Computed values

r2SCAN predicts that a freestanding sheet of CaBiS2F has an electron affinity of 4.07 eV.